First-principles data

When WMo2 (P-3m1) is calculated with r²SCAN (remark: without LO-TO splitting), the highest phonon wavenumber at q = 0 (without LO–TO splitting) is 242 cm⁻¹.
We ran PBE+U on YGeVO5 (No. 2) and found that its V/N is 12.3 Å3/atom.